First-principles data

The (0 1 0) face of Ge₃SSeTe (space group Cm, no. 8) (4.0 Å thick) was studied in r2SCAN+rVV10 (remark: doubtful: it includes the strain energy of another functional's geometry), where its surface energy per unit area equals 0.28 J/m².

Within DFT (r2SCAN), the (0 0 1) face of CrHfP (space group Pnma, no. 62) (11.2 Å thick) (remark: doubtful: it includes the strain energy of another functional's geometry) is found to have a surface energy per unit area of 2.23 J/m².

The (001) surface of Ti2Ni3 (space group Cmcm) (6.4 Å film) was studied in r2SCAN+rVV10 (remark: doubtful: it includes the strain energy of another functional's geometry), where its surface energy per unit area equals 2.28 J/m².

Within DFT (r2SCAN), the (11-20) surface of RbTmO2 (space group R-3m) (3.4 Å film) is found to have a surface energy per unit area of 0.69 J/m².

Within DFT (PBEsol), the (112̄0) face of Zn₂HgCd₂Se₅ (space group R3m, no. 160) (4.2 Å thick) is found to have a surface energy per unit area of 0.25 J/m².

Within SCAN+rVV10, the (100) surface of MgYSn2 (space group I4/mmm) (9.0 Å film) (remark: doubtful: it includes the strain energy of another functional's geometry) is found to have a surface energy per unit area of 0.89 J/m².

Within r2SCAN+D4+SOC, the (0 0 1) face of RbI₃ (rubidium triiodide) (space group Pnma, no. 62) (14.7 Å thick) (remark: doubtful: it includes the strain energy of another functional's geometry) is found to have a surface energy per unit area of 0.14 J/m².

Within DFT (PBEsol), the (0 1 0) face of Zn₃Hg₂S₂Te₃ (space group Imm2, no. 44) (6.4 Å thick) is found to have a surface energy per unit area of 0.29 J/m².

Within HISS, the (110) surface of TlInF3 (space group C2/m) (8.4 Å film) (remark: doubtful: it includes the strain energy of another functional's geometry) is found to have a surface energy per unit area of 0.17 J/m².

The (1 1 0) face of Al₄PtIr₃ (space group P4/mmm, no. 123) (6.2 Å thick) was studied in PET-MAD-S 1.6 (machine-learned potential), where its surface energy per unit area equals 2.18 J/m².

The (1 1 0) face of ZnNi₄ (space group I4/m, no. 87) (11.7 Å thick) was studied in DFT (r2SCAN) (remark: doubtful), where its surface energy per unit area equals 2.63 J/m².

Within DFT (r2SCAN), the (101̄0) face of Ti₂WO₆ (space group P3̄1m, no. 162) (4.3 Å thick) is found to have a surface energy per unit area of 1.66 J/m².